Simulation summary

Q: What does HSE06 give for CrB-type WB (-1.2% uniaxial strain along [010])?
A: The density of states within about 0.2 eV of the Fermi level is 0.313 states/eV per atom, the mean Fermi velocity is 7.758 10⁵ m/s, the energy relative to the unstrained cell is 1.902 meV/atom and the uniaxial stress, positive in tension is -5.419 GPa.

Task: estimate the SCAN result for Si2Ge3C (Imm2) (+1% biaxial strain in the (001) plane, other dimensions held).
Answer: density of states within about 0.2 eV of the Fermi level 0.026 states/eV per atom

Q: What does HSE06 give for Cd3GeN (Pm-3m)?
A: The density of states within about 0.2 eV of the Fermi level is 0.408 states/eV per atom.

Q: What does r2SCAN+SOC give for BaSrPt2Ge6 (Amm2)?
A: The density of states within about 0.2 eV of the Fermi level is 0.306 states/eV per atom.

Task: estimate the HSE06 result for CdAgZn (P-6m2).
Answer: density of states within about 0.2 eV of the Fermi level 0.220 states/eV per atom, mean Fermi velocity 12.01 10⁵ m/s, shear modulus (Hill average) 28.24 GPa, Young's modulus (Hill average) 75.13 GPa, elastic constant C11 137.4 GPa and elastic constant C12 66.10 GPa

Q: What does HLE17 give for PbSn (P-6m2)?
A: The density of states within about 0.2 eV of the Fermi level is 0.146 states/eV per atom.

Q: What does OFR2 give for Ta2SiC (Immm)?
A: The density of states within about 0.2 eV of the Fermi level is 0.281 states/eV per atom and the mean Fermi velocity is 5.306 10⁵ m/s.

Q: What does PBEsol give for WP2 (Cmc21) (-1% biaxial strain in the (100) plane)?
A: The density of states within about 0.2 eV of the Fermi level is 0.184 states/eV per atom, the energy relative to the unstrained cell is 4.056 meV/atom and the mean in-plane stress, positive in tension is -4.552 GPa.

Task: estimate the rev-vdW-DF2 result for L12 Pt3In (Pm-3m).
Answer: density of states within about 0.2 eV of the Fermi level 0.785 states/eV per atom and mean Fermi velocity 3.871 10⁵ m/s

Q: What does PBEsol+SOC give for InSn (P-6m2)?
A: The density of states within about 0.2 eV of the Fermi level is 0.522 states/eV per atom and the mean Fermi velocity is 11.99 10⁵ m/s.

Q: What does rVV10 give for Ge2SSe2Te (P3m1)?
A: The density of states within about 0.2 eV of the Fermi level is 0.449 states/eV per atom.

Task: estimate the GAM result for Ra2YMoO6 (Fm-3m) (+0.75% biaxial strain in the (001) plane).
Answer: density of states within about 0.2 eV of the Fermi level 0.465 states/eV per atom, energy relative to the unstrained cell 1.104 meV/atom and mean in-plane stress, positive in tension 1.818 GPa

Task: estimate the r2SCAN+rVV10 result for B20 NiSi (P213) (+1.2% uniaxial strain along [111]).
Answer: density of states within about 0.2 eV of the Fermi level 0.311 states/eV per atom

Q: What does PBEsol+SOC give for CoO (P42/mmc)?
A: The density of states within about 0.2 eV of the Fermi level is 1.107 states/eV per atom, the largest spin moment on one atom is 0.412 μB and the largest orbital moment on one atom, in size is 0.053 μB.
Experiment gives CoO (rock salt, Fm-3m) an ordered moment of 3.8 μB (for Co).

Q: What does PBEsol give for Li3MoSe3F3 (R3)?
A: The density of states within about 0.2 eV of the Fermi level is 0.048 states/eV per atom.

Task: estimate the LDA result for Zr3Mo (Cmmm).
Answer: density of states within about 0.2 eV of the Fermi level 1.280 states/eV per atom